First-principles data

YCo2SiSb (space group I4mm); HSE06; electronic density of states near the Fermi level (within about 0.2 eV): 0.352 states/eV per atom; spin polarisation of the electronic states near the Fermi level: -42.32 %; largest atomic spin magnetic moment: 1.646 Bohr magnetons
RhPdAg4 (space group Pmmm); WC; net spin moment: 0.1 μ_B/atom
GaAgTi6 (space group P-6m2); HSE06 (remark: doubtful: it includes the strain energy of another functional's geometry); formation enthalpy: -0.1 eV per atom
chalcopyrite MgSiN2 (space group I-42d); LDA; formation enthalpy: -1.4 eV per atom
Ag2Sc3In (space group P4/mmm); r2SCAN; lowest optical phonon frequency at Γ (imaginary shown as negative): 75.11 cm⁻¹
Ga2AgLiS4 (space group I-4), with the lattice vectors of LiAgGa2Se4; SG4; one-third of the trace of the high-frequency dielectric tensor: 5.875; n_∞ (orientational average): 2.424
GaCuCa2 (space group Fm-3m); SCAN; electronic density of states near the Fermi level (within about 0.2 eV): 0.602 states/eV per atom; mean magnitude of the group velocity on the Fermi surface: 6.590 10⁵ m/s
ZnV (space group P21/m), with the lattice vectors of VCu; PBEsol; electronic density of states near the Fermi level (within about 0.2 eV): 0.827 states/eV per atom; ħω_p (directional average): 4.726 eV; ρ × λ (directional average): 7.908 10⁻¹⁶ Ω m²
InZn2Sr (space group F-43m), with the lattice vectors of SrMg2In; HISS; lowest optical phonon frequency at Γ (imaginary shown as negative): 35.68 cm⁻¹
ZnCuAuRh (space group Pmmm); LDA (remark: doubtful: it relaxed to a cell whose proportions differ from the given one's by over 8%); formation enthalpy: -0.2 eV per atom
ScAl3N4 (space group Pm), +1% biaxial strain in the (100) plane; r2SCAN; length of lattice vector a: 4.995 Å; cell parameter along the b axis: 3.234 Å; unit-cell parameter c: 5.667 Å; volumetric mass density: 3.300 g cm⁻³; mean NN distance: 1.907 Å; shortest N nearest-neighbour distance: 1.851 Å
Al2NiTi (space group Cmcm); PBEsol (remark: without LO-TO splitting); highest-frequency Γ mode without LO–TO splitting: 415 cm⁻¹